Calculated properties

Cd2SnBr6 in C2/m, #12, neutral vacant Sn site (Va_Sn), 36-atom supercell; revPBE0 (remark: doubtful); calculated widest gap near the Fermi level 2.308 eV
IrCoNiAl3 in P3m1, Ru substituting for Ni, 1 in 6; r²SCAN; density of states within about 0.4 eV of the Fermi level 0.273 states/eV per atom; spin polarisation near the Fermi level 30.91 %; largest spin moment on one atom 1.144 μB
Sr4Al3Ga3 in Amm2, #38; GGA-PBEsol; density of states within about 0.4 eV of the Fermi level 0.651 states/eV per atom; shear modulus (Hill average) 25.99 GPa; Young's modulus (Hill average) 63.49 GPa; highest zone-centre vibration of the computed cell 299.0 cm⁻¹; Poisson's ratio (Hill average) 0.222; longitudinal speed of sound in a polycrystal 4.388 km/s
Ti2NbPd in P4/mmm, (110) surface, 4.5 Å film; r²SCAN; work function 4.20 eV
AuNi3Sn3 (010) surface in Cm, #8, slab thickness = 6.0 Å; GGA-PBEsol; density of states within about 0.2 eV of the Fermi level 0.686 states/eV per atom
TiSnS3Se, sheet; HSE (remark: doubtful); ionization energy 6.67 eV
La2In (001) surface in Pnma, #62, slab thickness = 9.8 Å; TM; work function 3.24 eV
K4HfTi3S8 in R-3m; r²SCAN; density of states within about 0.4 eV of the Fermi level 0.609 states/eV per atom; energy of mixing from KHfS2 and KTiS2 in the R-3m structure -9.126 meV/atom
Ca2YAu2AgIn3 in Amm2, (010) surface, 6.8 Å film; r²SCAN; density of states within about 0.2 eV of the Fermi level 0.725 states/eV per atom
GaAl3P2As2 in P3m1, #156; LDA (remark: doubtful: it includes the strain energy of another functional's geometry); energy of formation -0.51 eV/atom
Sc2IrAl in Fm-3m, Ta substituting for Sc, 1 in 16; GGA-PBEsol; density of states within about 0.4 eV of the Fermi level 0.489 states/eV per atom
VCr8 (100) surface in I4/mmm, #139, slab thickness = 17.0 Å; r²SCAN (remark: doubtful: a missing or small moment may come from starting with too little spin, or none); surface energy 4.09 J/m2
Ir3Pt in I4/mmm, #139; r²SCAN+SOC; density of states within about 0.4 eV of the Fermi level 1.064 states/eV per atom
SeS in P212121, #19, As substituting for S (As_S) (site 2 of 2), 1 out of 16; rVV10; net spin moment of the cell 1 μB; largest spin moment on one atom 0.222 μB
Cd3Zn2Te3Se2 in Cm, #8; HSE; density 5.579 g/cm³; mean distance to the nearest neighbour 2.628 Å; lattice constant a 14.45 Å; lattice constant b 4.395 Å; lattice constant c 10.82 Å; β of the conventional cell 119.1 °
Hf4AuS8 in F-43m; PET-OMat-S (machine-learned potential); lowest optical phonon at the zone centre (negative if imaginary) 56.18 cm⁻¹
Zr3RhCu2Al3 in P31m, #157, neutral interstitial B atom (B_i), 27-atom cell, chemical potentials of the pure elements; PET-OMAD-S (machine-learned potential); defect formation energy 0.76 eV
SrCa3Zn2 (110) surface in P4mm, #99, slab thickness = 10.5 Å; HISS (remark: doubtful: it includes the strain energy of another functional's geometry); surface energy 0.51 J/m2
Cd4HgS4Se in R3m, (11-20) surface, 6.2 Å film; HISS+SOC; ionization energy 6.60 eV
BiSb5Se6Te3 in P1, neutral Te vacancy (next to 1 Bi and 5 Sb), 30-atom cell; LDA; calculated widest gap near the Fermi level 0.405 eV; calculated gap between filled and empty levels 0.405 eV
Bi2FeAlO6 in R-3, #148, neutral vacant Bi site (Va_Bi), 40-atom supercell; r²SCAN+rVV10 (remark: not the ground state); net spin moment of the cell 17 μB; largest spin moment on one atom 3.857 μB
A15 V3Sb in Pm-3n, #223, As substituting for Sb (As_Sb), 1 out of 8; vdW-DF-cx; density of states within about 0.4 eV of the Fermi level 0.852 states/eV per atom
In3Ga2N5 in Cm, #8, Si substituting for N (Si_N) (site 2 of 5), 1 out of 15; PBEsol+D3 (remark: doubtful: the moment doesn't fit the electron count, so bands are partly filled on this k-mesh); net spin moment of the cell 0.688 μB; largest spin moment on one atom 0.117 μB
Sc3P in Pnma, #62, Hf substituting for Sc (Hf_Sc) (3-fold site), 1 out of 24; PET-OMAD-S (machine-learned potential); substitution energy 0.10 eV